Simulation summary

Formula, Symmetry, Case, Method, Remark, on-site spring constant k_min of carbon in the most compliant direction [eV/Å²], Intermediate principal value of the onsite force-constant tensor Φ_ii of the carbon atom [eV/Å²], on-site IFC of C (stiffest axis) [eV/Å²]
diamond-cubic Ge, Fd-3m, "interstitial C, charge +1, 1 unpaired electron", GGA-PBEsol, "rough, as its electronic state depends on the k-points; the host's gap nearly or wholly closes in this functional; the force constants are rough; sensitive to a small gap between the defect's levels", 1.7, 20.7, 23.0